Computed values

Q: What does hybrid DFT (HSE06) give for RbBrI$_{6}$ (R$\bar{3}$m)?
A: The electron band mass is 0.24 m_0.